PBE0-D3(BJ)//ωB97X-D3(BJ) predicts that the reactant-side complex (MoOCl4 + SiF(OSiH3)3 → MoOCl3F + SiCl(OSiH3)3, gas phase) (singlet; second reactant: a molecular model of a fluoride; surface modeled: silica) (remark: not checked against measurements) has an enthalpy at 298 K relative to the separated reactants of -42.4 kJ/mol.

PBE0-D3(BJ)//ωB97X-D3(BJ) gives the product complex of the gas-phase protolysis Ir(C2H4)2Cp + HI → Ir(C2H4)2I + CpH (singlet state) (remark: not checked against measurements) an enthalpy at 298 K relative to the separated reactants of -50.0 kJ/mol.

PBE0-D3(BJ)//ωB97X-D3(BJ) gives the reactant complex for Al(CH3)3 + Si(NH2)4 → Al(NHSi(NH2)3)(CH3)2 + CH4 in the gas phase (singlet; second reactant: a molecular model of an amino group; surface modeled: silicon nitride) (remark: not checked against measurements) an enthalpy at 298 K relative to the separated reactants of -108.3 kJ/mol.

r2SCAN-D4//ωB97X-D3(BJ) predicts that the reactant complex of the gas-phase reaction C6H5NH2 + Si(OCH3)(OSiH3)3 → CH3OH + Si(OSiH3)3(NHC6H5) (singlet; second reactant: a molecular model of a methoxy group; surface modeled: silica) (remark: not checked against measurements) has an enthalpy at 298 K relative to the separated reactants of -27.3 kJ/mol.

ωB97M-V//ωB97X-D3(BJ) predicts that the prereaction adduct in the vapor-phase silylation YCl3 + Si2H6 → Y(SiH3)Cl2 + SiH3Cl (singlet state) (remark: not checked against measurements) has an enthalpy at 298 K relative to the separated reactants of -42.8 kJ/mol.

PW6B95-D3(BJ)//ωB97X-D3(BJ) gives the reactant complex of the gas-phase abstraction Ru(dmbd)(CO)3 + Cl → Ru(CH3C(CH2)C(CH2)CH2)(CO)3 + HCl (doublet; dmbd: 2,3-dimethylbutadiene) (remark: not checked against measurements) an enthalpy at 298 K relative to the separated reactants of -137.1 kJ/mol.

ωB97M-V//ωB97X-D3(BJ) (ωB97X-V for some structures) predicts that an intermediate of the gas-phase ligand exchange MoOCl4 + AlH3 → MoH(O)Cl3 + AlH2Cl (singlet, with both the old and the new bonds) (remark: not checked against measurements) has an enthalpy at 298 K relative to the separated reactants of -93.1 kJ/mol.

PBE0-D3(BJ)//ωB97X-D3(BJ) predicts that the product complex of the gas-phase silylation Rh(CH2CHCH2)3 + SiHCl3 → Rh(CH2CHCH2)2(SiCl3) + CH3CHCH2 (singlet) (remark: not checked against measurements) has an enthalpy at 298 K relative to the separated reactants of -128.9 kJ/mol.

PW6B95-D3(BJ)//ωB97X-D3(BJ) gives the product complex that precedes separation into MoOF3 and SiF(OSiH3)3 in the vapor-phase MoOF4 + Si(OSiH3)3 reaction (doublet; second reactant: a molecular model of an E′ centre, which is a threefold Si with an unpaired electron; surface modeled: silica) (remark: not checked against measurements) an enthalpy at 298 K relative to the separated reactants of -356.4 kJ/mol.

ωB97M-V//ωB97X-D3(BJ) predicts that the reactant complex of the gas-phase protolysis TiCl4 + (CH3)2NNH2 → Ti(CH3N(CH3)NH)Cl3 + HCl (singlet) (remark: not checked against measurements) has an enthalpy at 298 K relative to the separated reactants of -73.6 kJ/mol.

r2SCAN-D4//ωB97X-D3(BJ) gives the product complex of the gas-phase protolysis MoCp(CO)2(NO) + HCl → MoCl(CO)2(NO) + CpH (singlet state) (remark: not checked against measurements) an enthalpy at 298 K relative to the separated reactants of 9.1 kJ/mol.

ωB97M-V//ωB97X-D3(BJ) predicts that the reactant complex of the gas-phase oxidative addition Ru(CH2CHCHCH2)(CO)2 + Si2H6 → Ru(CH2CHCHCH2)(SiH3)2(CO)2 (singlet) (remark: not checked against measurements) has an enthalpy at 298 K relative to the separated reactants of -119.9 kJ/mol.

PBE0-D3(BJ)//ωB97X-D3(BJ) predicts that the reactant complex of the gas-phase reaction HN(CH3)2 + SiF(OSiH3)3 → HF + Si(OSiH3)3(N(CH3)2) (singlet; second reactant: a molecular model of a fluoride; surface modeled: silica) (remark: not checked against measurements) has an enthalpy at 298 K relative to the separated reactants of -32.2 kJ/mol.

PW6B95-D3(BJ)//ωB97X-D3(BJ) gives the product complex of the gas-phase ligand exchange Al(N(CH3)2)3 + Al(CH3)3 → Al(N(CH3)2)2(CH3) + Al(N(CH3)2)(CH3)2 (singlet) (remark: not checked against measurements) an enthalpy at 298 K relative to the separated reactants of -240.7 kJ/mol.

PBE0-D3(BJ)//ωB97X-D3(BJ) predicts that the product complex of the gas-phase ligand exchange GaF3 + BH3 → GaHF2 + BH2F (singlet) (remark: not checked against measurements) has an enthalpy at 298 K relative to the separated reactants of -180.5 kJ/mol.

PBE0-D3(BJ)//ωB97X-D3(BJ) predicts that the reactant complex of the gas-phase abstraction Ir(MeCp)(cod) + CH3 → Ir(cyclo[C(CH2)CHCHCHCH])(cod) + CH4 (doublet; cod: 1,5-cyclooctadiene) (remark: not checked against measurements) has an enthalpy at 298 K relative to the separated reactants of -7.7 kJ/mol.

ωB97M-V//ωB97X-D3(BJ) gives the reactant complex of the gas-phase abstraction CuI + H → Cu + HI (doublet) (remark: not checked against measurements) an enthalpy at 298 K relative to the separated reactants of -114.2 kJ/mol.

r2SCAN-D4//ωB97X-D3(BJ) predicts that the gas-phase complex formed between TaF5 and (CH3)2NNH2 before protolysis releases HF and leaves Ta(CH3N(CH3)NH)F4 (singlet state) (remark: not checked against measurements) has an enthalpy at 298 K relative to the separated reactants of -137.1 kJ/mol.

ωB97M-V//ωB97X-D3(BJ) gives an intermediate of the gas-phase ligand exchange Ir(EtCp)(chd) + AlH3 → IrH(chd) + AlH2(EtCp) (singlet, with both the old and the new bonds; chd: 1,3-cyclohexadiene) (remark: not checked against measurements) an enthalpy at 298 K relative to the separated reactants of -87.8 kJ/mol.

PBE0-D3(BJ)//ωB97X-D3(BJ) gives the reactant complex of the gas-phase ligand exchange Ir(acac)(CO)2 + AlI3 → IrI(CO)2 + Al(acac)I2 (singlet; acac: acetylacetonate) (remark: not checked against measurements) an enthalpy at 298 K relative to the separated reactants of -90.6 kJ/mol.

ωB97M-V//ωB97X-D3(BJ) gives the entrance-channel complex of the gas-phase SiH3N(CH3)2 + AlI3 → SiH2IN(CH3)2 + AlHI2 exchange reaction (singlet state) (remark: not checked against measurements) an enthalpy at 298 K relative to the separated reactants of -147.0 kJ/mol.

PBE0-D3(BJ)//ωB97X-D3(BJ) gives the Zn(C2H5)2···CH3OH precursor complex on the gas-phase protolysis pathway to Zn(C2H5)(CH3O) + C2H6 (singlet state) (remark: not checked against measurements) an enthalpy at 298 K relative to the separated reactants of -27.1 kJ/mol.

ωB97M-V//ωB97X-D3(BJ) predicts that the HfCl4···N2H4 precursor complex on the gas-phase protolysis pathway to Hf(NH2NH)Cl3 + HCl (singlet state) (remark: not checked against measurements) has an enthalpy at 298 K relative to the separated reactants of -114.0 kJ/mol.

PW6B95-D3(BJ)//ωB97X-D3(BJ) gives the product complex for the gas-phase ligand-exchange reaction TaBr5 + Al(CH3)2Cl → TaBr4Cl + Al(CH3)2Br (singlet state) (remark: not checked against measurements) an enthalpy at 298 K relative to the separated reactants of -97.7 kJ/mol.